Computed values

ZrNi2S [P63/mmc, hexagonal] / PBE / mean atomic volume: 13.9 Å³/atom